Computed values

Within HSE06+D3, ordered Ga₀.₅Al₀.₅Se₀.₅S₀.₅ (space group P3m1, no. 156) is found to have a calculated smallest valence-to-conduction band gap at the same k-point of 2.825 eV and a hole effective mass (harmonic mean over directions) of 0.569 m0.